DFT results

With LDA, we obtain for CuNiO2 (space group I4122) (remark: doubtful: it includes the strain energy of another functional's geometry) an energy of mixing ΔE_mix (reference states: CuO and NiO, both in space group P42/mmc) of 9.094 meV per atom.

Calculations on CuNi3O4 (space group Fmmm) with RPA@r2SCAN yield an energy of mixing ΔE_mix (reference states: CuO and NiO, both in space group P42/mmc) of -11.69 meV per atom.